Calculations on polar orthorhombic (Pca21) Hf0.5Zr0.5O2 with Er on 6.25% of the cation sites and compensating vacancies on 1.56% of the O sites ((001) film, +2% epitaxial strain, one Hf15Zr15Er2O63 SQS supercell) with r2SCAN+rVV10 yield an effective number of nearest neighbors of Er of 6.3, an average bond length of Er of 2.266 Å, an effective number of nearest neighbors of Hf of 6.6, an average bond length of Hf of 2.143 Å, an effective number of nearest neighbors of Zr of 6.5 and an average bond length of Zr of 2.152 Å.